Task: estimate the CCSD(T)//ωB97X-D3(BJ) result for the gas-phase dissociative ionization e⁻ + LaCl3(NCMe) → LaCl3 + MeCN⁺ + 2 e⁻ (NCMe: acetonitrile) (remark: not checked against measurements).
Answer: thermochemical threshold energy at 0 K 13.29 eV

Task: estimate the r²SCAN+rVV10 result for the band of the Hf-Cl stretch of Cl bonded to Hf (one mode per cell) at the reacting site after the step Zn-O-H* + HfCl4 → Zn-O-HfCl3* + HCl (earlier: ZnMe2 binds at O-H and loses Me as CH4, then H2O replaces the grafted group's Me with OH, releasing CH4) on α-cristobalite SiO2(101) surface with 4.9 single silanol groups per nm² (1.6 nm² cell) (remark: such values missed their lab check in r2SCAN+rVV10; the product may have lower forms; less sure, as it couples to atoms that were held).
Answer: harmonic wavenumber 342 cm-1

Task: estimate the PBEsol on HSE06 geometries result for an O vacancy with added 2 H (charge +2; 1.8 Å into the amorphous Al2O3 from the interface; nearest its centre are O at 1.3 Å, H at 1.3 Å and Al at 1.9 Å) in a stack of amorphous Al2O3 on amorphous SiO2 (remark: atoms' shifts narrowly missed their lab check; one small model of the interface; includes a wider rearrangement of the stack).
Answer: initial-state O 1s binding-energy shift caused by the defect (one atom 1.3 Å from the defect's centre) 2.15 eV, initial-state Al 2p binding-energy shift caused by the defect (one atom 1.9 Å from the defect's centre) 1.14 eV, initial-state Al 2p binding-energy shift caused by the defect (one atom 2.0 Å from the defect's centre) 1.05 eV, initial-state Al 2p binding-energy shift caused by the defect (one atom 2.1 Å from the defect's centre) 1.17 eV, initial-state O 1s binding-energy shift caused by the defect (one atom 2.2 Å from the defect's centre) 0.53 eV and initial-state O 1s binding-energy shift caused by the defect (one atom 2.4 Å from the defect's centre) 0.84 eV

Q: What does DD-PBE0 on HSE06 geometries give for Mn on Ti's site in anatase TiO2 (I41/amd) (charge 0, spin 3/2, about D2d symmetry)?
A: The net spin on all the Mn atoms is 2.83 electrons, the net spin on all the O atoms is 0.10 electrons and the net spin on all the Ti atoms is 0.06 electrons.

Q: What does DD-PBE0 on HSE06 geometries give for a defect pair of C at the O position and a Cu interstitial defect (C_{O}–Cu_{i}) in α-Al2O3 (R-3c) (charge +1, spin 1, about C1 symmetry, nucleus: O with 4 Al at 1.84 to 2.03 Å, 2.58 Å from the atom with the most spin)?
A: The isotropic ¹⁷O hyperfine coupling a is -16.6 MHz, the axial ¹⁷O hyperfine coupling b (A∥ = a + 2b) is -4.22 MHz, the quadrupole coupling eQVzz/h of ¹⁷O is 2.43 MHz and the net spin on the atom (in its Voronoi cell) is 0.049 electrons.

Q: What does DD-PBE0 on HSE06 geometries give for a defect pair of a C antisite on the Si site and O at the C position (C_{Si}–O_{C}) in zinc blende SiC (3C polytype, charge +1, spin 1/2, about C3v symmetry, nucleus: C with 1 C at 1.56 Å and 3 Si at 1.92 to 1.94 Å, 1.56 Å from the atom with the most spin, mean of 3 alike)?
A: The isotropic ¹³C hyperfine coupling a is -12.8 MHz, the axial ¹³C hyperfine coupling b (A∥ = a + 2b) is 1.37 MHz and the net spin on the atom (in its Voronoi cell) is 0.015 electrons.

Q: What does rev-vdW-DF2 give for the loss of one H atom from adsorbed N₂H₄ to the Ir(111) surface, leaving NH₂NH* and H*, at a CO precoverage of 7.8 per nm² (slab area 1.03 × 10⁻¹⁴ cm² per cell) (remark: this method missed its lab check on clean surfaces' barriers; the layer rearranges into a higher form than its reference, and a lower one may exist; any barrier to entering the layer is left out)?
A: The energy of the transition state relative to the gas-phase reactant is -0.62 eV.

Q: What does PW6B95-D3(BJ)//ωB97X-D3(BJ) give for the gas-phase reaction HfCp2Cl2 + Si(OSiH3)3 → HfCp2Cl + SiCl(OSiH3)3 (second reactant: a molecular model of an E′ centre, which is a threefold Si with an unpaired electron; surface modeled: silica) (remark: not checked against measurements; strong spin-orbit coupling is left out)?
A: The activation enthalpy at 298 K (from separated reactants, doublet path) is -3.1 kJ/mol.

Q: What does ωB97M-V/C-PCM//B3LYP-D4 give for the attack of H3PO4(aq) that breaks the Si–N bond of Si(NHSiH3)(NH2)2-NH2 (a cluster representing silicon nitride) (3 further explicit waters, etchant at 1 mol/L, associative path) (remark: this method missed its lab check; in ωB97M-V/SMD it lies below a neighboring minimum, so is no barrier from that side)?
A: The Gibbs energy of the second transition state relative to the separated reactants (2 H transfers, 25 °C) is -14.7 kJ/mol.

Q: What does DD-PBE0 on HSE06 geometries give for Fe on Ga's site next to In on Ga's site in β-Ga2O3 (C2/m) (charge +1, spin 2, on the Ga site with 6 O at a mean 2.00 Å and the Ga site with 6 O at a mean 2.00 Å, about C1 symmetry, nucleus: In with 6 O at 2.06 to 2.21 Å, part of the defect, 3.12 Å from the atom with the most spin) (remark: the ground state is unsure)?
A: The quadrupole coupling eQVzz/h of ¹¹⁵In is 168 MHz and the net spin on the atom (in its Voronoi cell) is 0.004 electrons.

Task: estimate the DFT-HSE06 result for Y,F-codoped t-Hf0.5Zr0.5O2 (P42/nmc) with 3.12% Y on the cation sublattice and 1.56% F on the anion sublattice (stress-free, one quasi-random Zr16Hf15YO63F cell) (remark: not checked against measurements).
Answer: shortest edge of the pseudocubic cell 5.078 Å, middle edge of the pseudocubic cell 5.078 Å and longest edge of the pseudocubic cell 5.205 Å

Task: estimate the LAK on r²SCAN geometries result for an O atom (bonded to 2 In and 2 Zn; 3.22 Å from the defect) at interstitial H (charge +1; as a hydroxyl; nearest metals Zn at 2.4 Å, Zn at 2.4 Å, Zn at 2.5 Å, Ga at 2.6 Å and Zn at 2.6 Å) in amorphous 1:3:6 indium-gallium-zinc oxide (remark: such values missed their lab check; a learned potential made the glass).
Answer: quadrupole coupling C_Q of ¹⁷O -2.91 MHz

Q: What does harmonic transition-state theory on r²SCAN+rVV10//rev-vdW-DF2 give for the reaction Hf(NH)F2* + H* → Hf(NH)F* + HF* on the Hf/N-terminated HfN(100) surface (remark: the same calculation in rev-vdW-DF2 missed its lab check on barriers; freeing the products takes more than this barrier; a lower minimum lies just before the saddle; a reactant or product has no intact minimum)?
A: The log10 of the forward rate constant in s⁻¹ (200 °C, per site at unit coverages) is -19.6, the log10 of the forward rate constant in s⁻¹ (300 °C, per site at unit coverages) is -13.9 and the log10 of the forward rate constant in s⁻¹ (400 °C, per site at unit coverages) is -9.9.

Q: What does HSE06 ΔSCF on r²SCAN+rVV10 geometries give for a surface Hf atom (bonded to 6 O, and to O of the adsorbate; 1.6 Å below the adsorbate-free surface's top heavy atom; one of 2 alike) beside intact adsorbed SO2 on hydroxylated monoclinic HfO2(-111), with 2.3 terminal OH and 2.3 bridging OH per nm² (coverage 0.76 per nm²) (remark: its lab check passed, but had no case like this; its calibration, in a metal, may not carry over; less sure for a transition metal in a compound)?
A: The core-level Hf 4f7/2 binding energy (from the vacuum level of the adsorbate-free surface, calibrated to one measured line) is 21.65 eV.

Task: estimate the r²SCAN+rVV10 result for a free-standing (100) film of 6 cation layers cut from β (C2/m) Ga2O3 (indexed on a 12.2 × 3.0 × 5.8 Å cell, 2×1 cell, bare, doped with 1 Al for Ga per 35 Å² cell, dopants in the second cation layer) (remark: not checked against measurements).
Answer: mean effective coordination number of Al 4.0, mean bond length of Al 1.771 Å, mean Bader charge of Al 2.49 e and mean change in the bond vectors far from the dopants 0.00 Å

Q: What does transition-state theory with Eckart tunneling on CCSD(T)//ωB97X-D3(BJ) give for the gas-phase formation of TaH2F3 and SiH3F from TaHF4 and SiH4 via ligand exchange (remark: not checked against measurements; its basis overbinds saddles with such heavy atoms, so the barrier is probably too low)?
A: The log10 of the rate constant in cm³ molecule⁻¹ s⁻¹ (100 °C, high-pressure limit) is -24.9, the log10 of the rate constant in cm³ molecule⁻¹ s⁻¹ (200 °C, high-pressure limit) is -22.4, the log10 of the rate constant in cm³ molecule⁻¹ s⁻¹ (300 °C, high-pressure limit) is -20.8 and the log10 of the rate constant in cm³ molecule⁻¹ s⁻¹ (400 °C, high-pressure limit) is -19.7.